DFT results

According to ωB97X-D3(BJ), the reactant complex of the gas-phase ligand exchange Ru(Me-amd)2(CO)2 + SiH2Cl2 → Ru(Me-amd)Cl(CO)2 + SiH2ClN(C(CH3)(NCH3))(CH3) (singlet; Me-amd: N,N'-dimethylacetamidinate) has a molar entropy at 298 K and 1 bar referenced to the isolated reactants of -218.0 J/(mol K), a Ru···Si separation in the additional bonding contact between the reactants of 2.69 angstrom, a Ru-Si MBO (additional reactant–reactant bond) of 0.38, a Ru···H separation in the additional bonding contact between the reactants of 1.66 angstrom, a Ru-H MBO (additional reactant–reactant bond) of 0.47 and a Hirshfeld charge of the first reactant fragment of 0.32 e.
According to DD-PBE0 on HSE06 geometries, Mn substituting for Hf (Mn_{Hf}) in monoclinic HfO2 (charge -2, spin 5/2, about C1 symmetry, nucleus: O with 2 Hf at 1.98 to 1.99 Å and 1 Mn at 2.24 Å, 2.24 Å from the atom with the most spin) (remark: the sign means little, as η is near 1) has an eQV_zz/h at the ¹⁷O nucleus of 0.63 MHz.
According to r2SCAN meta-GGA, a Zn atom (neighbours O at 1.88, 1.88, 1.95 and 2.03 Å; nearest metal In at 2.96 Å; 3.88 Å from the defect) at interstitial H (charge +1; as a hydroxyl; nearest metals Zn at 2.4 Å, In at 2.6 Å, In at 2.7 Å, Ga at 2.9 Å and In at 3.4 Å) in low-density non-crystalline InGaZnO4 (mass density 5.53 g/cm³) (remark: such values missed their lab check; a learned potential made the glass; includes a lasting rearrangement of the glass) has a C_Q(⁶⁷Zn) of 24.5 MHz and a quadrupole asymmetry parameter η of 0.61.
According to LAK on r2SCAN geometries, an O atom (bonded to 2 In, 1 Ga and 1 Zn; 3.50 Å from the defect) at interstitial H (charge -1; as a hydroxyl; nearest metals In at 2.3 Å, Zn at 2.4 Å, In at 2.6 Å, In at 2.7 Å and In at 3.4 Å) in amorphous multicomponent oxide with In, Ga and Zn cations in a mole ratio of 4:1:1 (remark: such values missed their lab check; a learned potential made the glass; it may ionize in a larger cell; metals trap two of the electrons, and in HSE06 such forms are almost never as stable as charge +1; includes a lasting rearrangement of the glass) has a ¹⁷O quadrupolar coupling constant C_Q of -2.75 MHz.